[PET-OMat-S (machine-learned potential)] Sc2MoMn (P4mm), (110) surface, 4.3 Å film: surface energy σ = 1.35 J/m2
[DFT (PBEsol)] WRh₃ intermetallic (P6₃/mmc), (101̄1) surface plane, slab thickness = 6.4 Å: surface energy σ = 3.26 J/m2
[DFT-LDA] MgLaNi2Ga2 (P-3m1), (11-20) surface, 4.2 Å film (remark: doubtful: it includes the strain energy of another functional's geometry): surface energy σ = 1.31 J/m2
[WC] ScIrGa2 (P21/m), (001) surface, 9.6 Å film (remark: doubtful: it includes the strain energy of another functional's geometry): surface energy σ = 1.28 J/m2
[DFT (PBEsol)] Ga₃InPAs₃(112̄0) surface (R3m), slab thickness = 10.1 Å: surface energy σ = 0.62 J/m2
[r2SCAN meta-GGA] Hf₅Ru₄Co intermetallic (P4/mmm), (110) surface plane, slab thickness = 6.8 Å: surface energy σ = 2.42 J/m2
[r2SCAN meta-GGA] La₄RuAu intermetallic (C2/c), (010) surface plane, slab thickness = 12.7 Å: surface energy σ = 0.62 J/m2
[PET-MAD-S 1.6 (machine-learned potential)] CaMgAuIn intermetallic (Cmc2₁), (010) surface plane, slab thickness = 10.4 Å: surface energy σ = 0.78 J/m2
[PET-OMAD-S (machine-learned potential)] NbW₃ intermetallic (Fm3̄m), (110) surface plane, slab thickness = 6.7 Å: surface energy σ = 3.23 J/m2
[r2SCAN+D3(BJ)-ATM+SOC] Ca4BiTe2Br (I4/mmm), (100) surface, 6.3 Å film (remark: doubtful: it includes the strain energy of another functional's geometry): surface energy σ = 0.43 J/m2
[MACE-MPA-0+D3(BJ) (machine-learned potential)] Al6P5Sb (C2), (100) surface, 17.7 Å film: surface energy σ = 1.10 J/m2
[r2SCAN meta-GGA] BaRhZn₂ intermetallic (R3m), (112̄0) surface plane, slab thickness = 6.5 Å: surface energy σ = 0.80 J/m2